Calculated properties

At the B3LYP-D4/C-PCM level, the second transition state in the aqueous cleavage of the Si-C bond of SiF3-CH3 (a cluster model of a low-k organosilicate) by OH⁻ (2 further explicit waters, etchant at 1 mol/L, associative path; at this point: Si-O forms, Si-C breaks and H transfer) shows a Si-C bond distance (bond to the leaving group) of 2.180 angstrom, an abs(ν_imag) of 1456 cm^-1, an incipient Si–O bond length of 1.899 angstrom and an angle between the incoming and leaving groups at the reaction center of 78 deg.

According to ωB97X-D3(BJ), gaseous SiEt(NMe2)3 (name: tris(dimethylamino)(ethyl)silane) has a Si–C distance (center to ligand) of 1.875 angstrom, a Si–N distance (center to ligand) of 1.728 angstrom, a θ_min(C–Si–N) of 108 deg, a maximum bond angle θ(C-Si-N) of 113 deg, a minimum N-Si-N angle of 105 deg and a widest N–Si–N angle of 117 deg.

According to B3LYP-D4/C-PCM, the second transition state in the aqueous cleavage of the Si-C bond of Si(OH)F2-CH3 (a cluster model of a low-k organosilicate) by OH⁻ (3 further explicit waters, etchant at 1 mol/L, associative path; at this point: Si-C breaks and 2 H transfers) has a Si-C bond distance (bond to the leaving group) of 2.579 angstrom and an abs(ν_imag) of 902 cm^-1.

At the B3LYP-D4/C-PCM level, the first transition state in the aqueous cleavage of the Si-C bond of Si(OH)2F-CH3 (a cluster model of a low-k organosilicate) by acid hydrolysis with H3O⁺ (3 further explicit waters, etchant at 1 mol/L, associative path; at this point: Si-O forms) shows a Si-C bond distance (bond to the leaving group) of 1.851 angstrom, an abs(ν_imag) of 78 cm^-1, an incipient Si–O bond length of 2.221 angstrom and an angle between the incoming and leaving groups at the reaction center of 86 deg.

At the ωB97X-D3(BJ) level, the transition state of the gas-phase reaction Hf(CH3)2Cp2 + cyclo[OSiH2OSiH2OSiH2] → Hf(OSiH2OSiH2OSiH2(cyclo[CHCHCHCHCH]))(CH3)2Cp (singlet path; second reactant: a molecular model of a siloxane ring of three Si; surface modeled: silica) (remark: another of the model's groups binds in the highest saddle, which may lie too low) shows a d(Si–C) of the forming bond of 2.51 angstrom and a Si–C Mayer bond order (forming bond) of 0.27.

According to B3LYP-D4/C-PCM, the first intermediate in the aqueous cleavage of the Si-C bond of Si(OH)3-C(SiH3)3 (a cluster model of SiC or SiCO) by HF (3 further explicit waters, etchant at 1 mol/L, associative path; at this point: adduct) has a Si-C bond distance (bond to the leaving group) of 1.904 angstrom, a d(Si–F) of the new bond of 1.763 angstrom and a bond angle between the newly attached and departing groups of 92 deg.

According to B3LYP-D4/C-PCM, the intermediate in the aqueous cleavage of the Si-C bond of Si(OH)3-CH3 (a cluster model of a low-k organosilicate) by HF with H3O⁺ (3 further explicit waters, etchant at 1 mol/L, its parts already together, associative path; at this point: adduct) has a Si-C bond distance (bond to the leaving group) of 1.861 angstrom, a d(Si–F) of the new bond of 1.707 angstrom and a bond angle between the newly attached and departing groups of 97 deg.

At the ωB97X-D3(BJ) level, gaseous Si(CF3)Cl2⁺ (singlet, cation of: dichloro(trifluoromethyl)silicon) shows a Si-C internuclear distance of 1.949 angstrom, a Si–Cl distance (center to ligand) of 1.941 angstrom, a bond angle ∠(C–Si–Cl) of 119 deg and a Cl–Si–Cl valence angle of 122 deg.

At the ωB97X-D3(BJ) level, gaseous Si(vinyl)Cl2 (name: dichloro(vinyl)silicon) shows a Si–C distance (center to ligand) of 1.849 angstrom, a Si–Cl distance (center to ligand) of 2.052 angstrom, a θ_min(C–Si–Cl) of 109 deg, a maximum bond angle θ(C-Si-Cl) of 110 deg and a Cl–Si–Cl valence angle of 109 deg.

According to B3LYP-D4/C-PCM, the first transition state in the aqueous cleavage of the Si-C bond of Si(OH)3-CH2SiH3 (a cluster model of SiC or SiCO) by HF (4 further explicit waters, etchant at 1 mol/L, dissociative path; at this point: Si-C breaks and 2 H transfers) has a Si-C bond distance (bond to the leaving group) of 1.955 angstrom and an abs(ν_imag) of 540 cm^-1.

According to B3LYP-D4/C-PCM, the first transition state in the aqueous cleavage of the Si-C bond of Si(OSiH3)3-CH3 (a cluster model of a low-k organosilicate) by HF with H3O⁺ (3 further explicit waters, etchant at 1 mol/L, its parts already together, associative path; at this point: Si-F forms and H transfer) has a Si-C bond distance (bond to the leaving group) of 1.855 angstrom, an abs(ν_imag) of 132 cm^-1, an incipient Si–F bond length of 2.120 angstrom and an angle between the incoming and leaving groups at the reaction center of 83 deg.

At the B3LYP-D4/C-PCM level, the first transition state in the aqueous cleavage of the Si-C bond of Si(OH)3-CH3 (a cluster model of a low-k organosilicate) by HF (3 further explicit waters, etchant at 1 mol/L, associative path; at this point: Si-F forms and H transfer) shows a Si-C bond distance (bond to the leaving group) of 1.855 angstrom, an abs(ν_imag) of 226 cm^-1, an incipient Si–F bond length of 2.212 angstrom and an angle between the incoming and leaving groups at the reaction center of 81 deg.